First-principles data

r2SCAN predicts that Sc<sub>12</sub>Ga<sub>2</sub>AlZn (No. 44) has an average distance d<sub>avg</sub> from Zn to the 12 nearest atoms of 3.095 Å.
r2SCAN gives Bi2SiO5 (Cmc21) a formation enthalpy of -2.02 eV atom⁻¹.
PET-MAD-S 1.6+D3(BJ) (machine-learned potential) gives a 2D slab of SnPtS<sub>2</sub>Se<sub>2</sub> (No. 8) (1L) a cleavage energy E<sub>cl</sub> of 0.35 J/m².
r2SCAN gives the NiCuF<sub>6</sub>(11-20) surface (No. 148) (slab thickness = 4.9 Å) a surface energy per unit area of 0.73 J/m².
r2SCAN gives P incorporated on the O sublattice (3-fold site) in NaLa<sub>2</sub>C<sub>3</sub>O<sub>9</sub>F (No. 187) (1 of 27 replaced) a calculated max. energy gap near E<sub>F</sub> of 2.010 eV and a calculated gap between the highest occupied and lowest unoccupied levels of 1.136 eV.
r2SCAN predicts that neutral Cu in an interstitial position in B<sub>6</sub>P<sub>5</sub>Sb (No. 8) (supercell of 48 atoms) has a maximum host-atom displacement Δr<sub>max</sub> of 0.117 Å.
r2SCAN predicts that neutral C in an interstitial position in NiCu<sub>11</sub>Sn<sub>4</sub> (No. 25) (supercell of 32 atoms) has a maximum host-atom displacement Δr<sub>max</sub> of 0.170 Å.
PET-OMAD-S (machine-learned potential) predicts that the Ba<sub>3</sub>Ca(110) surface (No. 123) (slab thickness = 13.5 Å) has a surface energy per unit area of 0.25 J/m².